| Compound | System | Method | Remark | Free energy of adsorption with harmonic vibrational contributions at 200 °C and 10 Pa [eV] | Free energy of adsorption with harmonic vibrational contributions at 300 °C and 10 Pa [eV] | Free energy of adsorption with harmonic vibrational contributions at 400 °C and 10 Pa [eV] |
|---|---|---|---|---|---|---|
| SiF3I adsorption on Ru/Si-terminated CsCl-type RuSi(110) | - | optB88-vdW//rev-vdW-DF2 | the same calculation in rev-vdW-DF2 missed its lab check on binding energies | 0.66 | 0.91 | 1.14 |
| HfCl3 adsorbed on the Hf/N termination of HfN(100) | - | r2SCAN+rVV10//rev-vdW-DF2 | the same calculation in rev-vdW-DF2 missed its lab check on binding energies | -3.11 | -2.82 | -2.53 |
| HMe-amd adsorbed on Ir(111) | HMe-amd: N,N'-dimethylacetamidine | rev-vdW-DF2 | this method missed its lab check on binding energies | -0.61 | -0.28 | 0.05 |
| CH2CHCHCCH2 on Mo(111) | - | rev-vdW-DF2 | this method missed its lab check on binding energies | -2.26 | -1.95 | -1.66 |
| Al(C2H5)2(dmap) adsorbed on Al/Ni-terminated NiAl(110) | dmap: 1-dimethylamino-2-propoxide | r2SCAN+rVV10//rev-vdW-DF2 | the same calculation in rev-vdW-DF2 missed its lab check on binding energies | -0.36 | -0.05 | 0.25 |
| CH3OH on Rh(111) | - | r2SCAN+rVV10//rev-vdW-DF2 | the same calculation in rev-vdW-DF2 missed its lab check on binding energies; the slab's lower magnetic state isn't used | 0.35 | 0.58 | 0.81 |
| Co(tmeda)Cl2 adsorbed on Co/Si-terminated CoSi(100) | tmeda: tetramethylethylenediamine | rev-vdW-DF2 | this method missed its lab check on binding energies | -2.01 | -1.67 | -1.33 |
| CH2CHCCH adsorbed on Al-terminated Al3Ta(110) | - | optB88-vdW//rev-vdW-DF2 | the same calculation in rev-vdW-DF2 missed its lab check on binding energies | -0.66 | -0.35 | -0.04 |
| AlHI2 adsorbed on Al-terminated Al3Ti(110) | - | RPBE//rev-vdW-DF2 | the same calculation in rev-vdW-DF2 missed its lab check on binding energies | -0.15 | 0.13 | 0.40 |
| HCHO adsorbed on Si-terminated HfSi(210) (axes b < c < a) | - | optB88-vdW//rev-vdW-DF2 | the same calculation in rev-vdW-DF2 missed its lab check on binding energies | -0.61 | -0.35 | -0.09 |
| SiO adsorbed on Si-terminated CoSi2(111) | - | rev-vdW-DF2 | this method missed its lab check on binding energies | -1.19 | -0.94 | -0.69 |
| adsorbed CO on the Si-terminated (011) facet of PtSi (axes chosen so that b < a < c) | - | rev-vdW-DF2 | this method missed its lab check on binding energies | 0.47 | 0.69 | 0.91 |
| MoO2Br adsorbed on Si-terminated Mo3Si(110) | - | optB88-vdW//rev-vdW-DF2 | the same calculation in rev-vdW-DF2 missed its lab check on binding energies | -2.84 | -2.54 | -2.23 |
| WF4 on Si-terminated tetragonal WSi2(112) | - | optB88-vdW//rev-vdW-DF2 | the same calculation in rev-vdW-DF2 missed its lab check on binding energies; some starts fell apart, so it may be short-lived | -1.26 | -0.99 | -0.73 |
| MoO2 adsorbed on Si-terminated hexagonal MoSi2(10-11) | - | rev-vdW-DF2 | this method missed its lab check on binding energies | -4.52 | -4.22 | -3.93 |
| CF3CHO adsorbed on Ru(0001) | - | r2SCAN+rVV10//rev-vdW-DF2 | the same calculation in rev-vdW-DF2 missed its lab check on binding energies | -0.53 | -0.25 | 0.04 |